Compound; Space group; System; Functional; Remark; Result
GaAlPAs; No. 25; -; r2SCAN meta-GGA; -; "computed widest gap near the Fermi level 1.564 eV; computed gap between filled and empty levels 1.564 eV"
LiBiO3 (lithium bismuthate); No. 148; -; DFT-LDA; -; bulk modulus 80 GPa
sinoite (disilicon dinitride oxide); -; (110) surface plane, 14.1 Å film; PET-OMAD-S (machine-learned potential); -; surface energy 1.92 J/m2
Ga2AlAs2Sb(100) surface; No. 119; 8.4 Å film; DFT (PBE); -; ionization energy 4.79 eV
InGaSe2; -; neutral Se vacancy (next to 1 Ga and 2 In) in a sheet, 48-atom cell; DFT-LDA; doubtful; electron affinity 4.12 eV
Ba3ZrHf2O9; No. 123; Bi replacing Hf, 1 in 4; AM05; doubtful: it includes the strain energy of another functional's geometry; substitution energy 8.49 eV
WSTe; P-6m2; neutral Te vacancy, 24-atom cell; HSE06 hybrid DFT; -; computed gap between filled and empty levels 0.036 eV
β-MnO2; P42/mnm; neutral O vacancy, 24-atom cell; DFT (PBEsol); -; "density of states within about 0.4 eV of the Fermi level 0.319 states/eV per atom; spin polarisation near the Fermi level -5.11 %; net spin moment of the cell 0.149 μB; largest spin moment on one atom 2.640 μB"